Calculated properties

[r2SCAN] La2TiIr4Si3 (space group P-4m2, no. 115): theoretical band gap = 0.00 eV
[r2SCAN+U] CuPd3O4 (space group P2/m, no. 10): shear modulus = 39 GPa, elastic modulus (E) = 108 GPa
[r2SCAN] Li2La2Y4Ga (space group I4/mmm, no. 139): volume = 29.0 Å^3/atom
[r2SCAN+rVV10] VWSe2S2 (space group P-6m2, no. 187): theoretical density = 6.58 g/cm3, energy above the lowest-energy combination of other phases = 21 meV/atom, cohesive energy = 5.01 eV/atom